Simulation summary

| compound | space group | functional | one-dimensional rms displacement of Pd atoms at 0 K [Å] | one-dimensional rms displacement of In atoms at 0 K [Å] | one-dimensional rms displacement of P atoms at 0 K [Å] |
|---|---|---|---|---|---|
| Pd5InP | P4/mmm, no. 123 | DFT (r2SCAN) | 0.036 | 0.036 | 0.046 |